DFT results

Y4GaPTe2 in P2/m
functional: r²SCAN+rVV10
ε1 at 633 nm: 4.6
imaginary dielectric function ε2(633 nm): 7.3

K3CdF6 in P21/c
functional: r2SCAN meta-GGA
maximum ρλ over the transport axes: 88.6 ×10⁻¹⁶ Ω m²
transport spin polarisation: -100 %